First-principles data

Formula, Space group, Theory, Result
C13H17NO4S, P21, DFT-HSE06, calculated smallest valence-to-conduction band separation at the same k-point 5.29 eV; calculated electronic band gap E_g with SOC included 5.28 eV
monoclinic CdCl8In2U, P2/m, DFT-HSE06, calculated smallest valence-to-conduction band separation at the same k-point 2.28 eV
triclinic C18H22CuN4O8S2, P-1, DFT-HSE06, calculated smallest valence-to-conduction band separation at the same k-point 2.64 eV
K2PdTeSe, Imm2, r²SCAN+rVV10, calculated smallest valence-to-conduction band separation at the same k-point 1.42 eV; calculated electronic band gap E_g with SOC included 0.77 eV
C14H8Cl2N4O2, C2/m, r²SCAN+rVV10, calculated smallest valence-to-conduction band separation at the same k-point 3.72 eV
monoclinic Br6KLiMg2, C2/c, DFT-HSE06, calculated smallest valence-to-conduction band separation at the same k-point 5.30 eV; calculated electronic band gap E_g with SOC included 5.23 eV
OsO4, I-42m, DFT-HSE06, calculated smallest valence-to-conduction band separation at the same k-point 4.77 eV; calculated electronic band gap E_g with SOC included 4.50 eV; calculated minimum direct band gap with spin-orbit coupling 4.69 eV
tetragonal C3H6N2O, I4_1/a, DFT-HSE06, calculated smallest valence-to-conduction band separation at the same k-point 6.64 eV; calculated electronic band gap E_g with SOC included 6.56 eV